At the r2SCAN on HSE06 geometries level, magnesium on the germanium site in hexagonal GeO2 (charge +1, spin 3/2, about C2 symmetry, nucleus: Ge with 4 O at 1.72 to 1.82 Å, 1.82 Å from the atom with the most spin, mean of 2 alike) (remark: a lower, rearranged state exists; the ground state is unsure; the isotropic part lacks core polarization) shows an a_iso(⁷³Ge) of 5.05 MHz and a ⁷³Ge anisotropic hf coupling A_aniso (A∥ = A_iso + 2A_aniso) of 0.15 MHz.

According to r2SCAN on HSE06 geometries, iron at an interstitial site in Ge (at the measured lattice, charge +1, spin 3/2, about C3v symmetry, nucleus: Ge with 4 Ge at 2.45 to 2.53 Å and 1 Fe at 2.79 Å, 2.79 Å from the atom with the most spin, mean of 3 alike) (remark: the isotropic part lacks core polarization) has an a_iso(⁷³Ge) of -4.01 MHz and a ⁷³Ge anisotropic hf coupling A_aniso (A∥ = A_iso + 2A_aniso) of -0.51 MHz.

At the r2SCAN on HSE06 geometries level, Ge on Al's site next to Li on Al's site in wurtzite AlN in P63mc (charge 0, spin 1/2, about Cs symmetry, nucleus: Ge with 4 N at 1.82 to 1.89 Å, part of the defect, 4.93 Å from the atom with the most spin) (remark: the isotropic part lacks core polarization) shows an a_iso(⁷³Ge) of -0.13 MHz and a ⁷³Ge anisotropic hf coupling A_aniso (A∥ = A_iso + 2A_aniso) of -0.12 MHz.

At the HSE06 level, calcium on the gallium site neighboring germanium on the gallium site in β-Ga2O3 in C2/m (charge +1, spin 1/2, on the Ga site with 4 O at a mean 1.84 Å and the Ga site with 6 O at a mean 2.00 Å, about C1 symmetry, nucleus: Ge with 4 O at 1.73 to 1.77 Å, part of the defect, 4.85 Å from the atom with the most spin) (remark: the isotropic part lacks core polarization) shows an a_iso(⁷³Ge) of 0.10 MHz and a ⁷³Ge anisotropic hf coupling A_aniso (A∥ = A_iso + 2A_aniso) of -0.03 MHz.

At the r2SCAN on HSE06 geometries level, manganese on the silicon site in zinc blende Si0.5Ge0.5 (an ordered alloy, charge -1, spin 2, about Cs symmetry, nucleus: Ge with 3 Si at 2.36 to 2.40 Å and 1 Mn at 2.47 Å, 2.47 Å from the atom with the most spin, mean of 2 alike) (remark: may be spin-contaminated; the isotropic part lacks core polarization) shows an a_iso(⁷³Ge) of 6.97 MHz and a ⁷³Ge anisotropic hf coupling A_aniso (A∥ = A_iso + 2A_aniso) of 0.67 MHz.

At the PBEsol on HSE06 geometries level, substitutional gold neighboring substitutional germanium in Si (charge +1, spin 1, about Cs symmetry, nucleus: Ge with 3 Si at 2.39 to 2.40 Å and 1 Au at 2.57 Å, part of the defect, 2.57 Å from the atom with the most spin) (remark: the ground state is unsure; the isotropic part lacks core polarization) shows an a_iso(⁷³Ge) of 0.95 MHz and a ⁷³Ge anisotropic hf coupling A_aniso (A∥ = A_iso + 2A_aniso) of -0.43 MHz.

At the HSE06 level, germanium on the silicon site neighboring germanium on the silicon site in β-Si3N4 in P63/m (charge -1, spin 1/2, about C1 symmetry, nucleus: Ge with 4 N at 1.87 to 1.93 Å, part of the defect and with the most spin) (remark: this charge is never the stable one; the isotropic part lacks core polarization) shows an a_iso(⁷³Ge) of -573 MHz and a ⁷³Ge anisotropic hf coupling A_aniso (A∥ = A_iso + 2A_aniso) of -11.2 MHz.

At the PBEsol on HSE06 geometries level, Ge on Y's site next to a vacancy of Y in cubic Y2O3 in Ia-3 (charge -1, spin 1/2, on the Y site with 6 O at a mean 2.28 Å and the Y site with 6 O at a mean 2.28 Å, about C1 symmetry, nucleus: Ge with 4 O at 1.76 to 1.81 Å, part of the defect, 2.85 Å from the atom with the most spin) (remark: this charge is never the stable one; the isotropic part lacks core polarization) shows an a_iso(⁷³Ge) of 2.59 MHz and a ⁷³Ge anisotropic hf coupling A_aniso (A∥ = A_iso + 2A_aniso) of 0.07 MHz.

At the r2SCAN on HSE06 geometries level, fluorine on the oxygen site neighboring germanium on the aluminum site in sapphire (Al2O3) (charge +1, spin 1/2, about C1 symmetry, nucleus: Ge with 5 O at 1.88 to 2.13 Å, part of the defect and with the most spin) (remark: this charge is never the stable one; the isotropic part lacks core polarization) shows an a_iso(⁷³Ge) of -1229 MHz and a ⁷³Ge anisotropic hf coupling A_aniso (A∥ = A_iso + 2A_aniso) of -12.4 MHz.

According to PBEsol on HSE06 geometries, germanium on the phosphorus site in GaP (gallium phosphide) (charge 0, spin 1/2, about C1 symmetry, nucleus: Ge with 4 Ga at 2.38 to 2.52 Å, part of the defect and with the most spin) (remark: sensitive to the k-mesh; the isotropic part lacks core polarization) has an a_iso(⁷³Ge) of 0.47 MHz and a ⁷³Ge anisotropic hf coupling A_aniso (A∥ = A_iso + 2A_aniso) of -9.72 MHz.